Formula & Symmetry & System & experimental value & Method & Remark & Result \\
\hline
monoclinic YHfF7 & P2_1, monoclinic & - & - & DFT-r2SCAN & - & cell volume per atom 15.4 Å³ per atom \\
K2SnSe3 & P-1 & neutral Sn vacancy, Sn-rich & - & r²SCAN+rVV10 & - & E_f 2.49 eV \\
cubic Pa3Ge & Pm-3m, cubic & - & - & DFT-r2SCAN & - & G 59 GPa; Young's modulus 152 GPa \\
hexagonal Ta2CBi & P6_3/mmc, hexagonal & - & - & DFT-r2SCAN & - & theoretical energy band gap 0.00 eV \\
(011) orthorhombic Ca2Rh3Ga5 surface & Ibam, orthorhombic & - & - & DFT-r2SCAN & - & surface energy γ 1.14 J/m^2 \\
cubic In27BiP26 & F-43m, cubic & - & - & r²SCAN+rVV10 & - & net magnetic moment μ 0.00 Bohr magnetons per atom \\
orthorhombic KCuSc2Se4 & Cmcm, orthorhombic & - & - & DFT-HSE06 & - & theoretical energy band gap 1.42 eV \\
NaCl-type magnesium selenide & - & - & - & r²SCAN+U, scaled to measurement & - & Mn²⁺ emission energy (r2SCAN+U) 1.94 eV \\
TiTe5 & Cmcm & (041) surface & - & r²SCAN+rVV10 & - & surface energy γ 0.25 J/m^2 \\
MnGa2S4 & I-4 & - & MnGa2S4 (α, C2/c): density = 3.6 g/cm³ (X-ray density) & DFT-r2SCAN & - & calculated density 3.50 g/cm³; decomposition energy (negative if stable) -17 meV/atom; cohesive energy of the solid 3.88 eV atom⁻¹ \\
triclinic Cu15Hg8ReSi8Te24S8 & P1, triclinic & - & - & r²SCAN+rVV10 & - & K0 58 GPa \\
orthorhombic Cu2MoO4 & Fddd, orthorhombic & - & - & DFT-r2SCAN & - & E_form -1.36 eV atom⁻¹ \\
cubic CuMg26Se27 & Fm-3m, cubic & - & - & B3LYP & the magnetic order is undecided & net magnetic moment μ 0.02 Bohr magnetons per atom \\
(110) monoclinic aluminum tantalate surface & C2/m, monoclinic & - & - & r²SCAN+rVV10 & - & surface energy γ 1.23 J/m^2 \\
triclinic Hf15PtC8N8 & P1, triclinic & - & - & DFT-PBEsol & - & K0 248 GPa \\
orthorhombic BiMoO4 & Pnna, orthorhombic & - & - & r²SCAN+rVV10 & the magnetic order is undecided & net magnetic moment μ 0.15 Bohr magnetons per atom \\